Calculated properties

HSE06+D3 run on Cd2I3Br (space group Pm) finished: mixing energy relative to CdBr2 and CdI2 in the R-3m structure = 6.282 meV/atom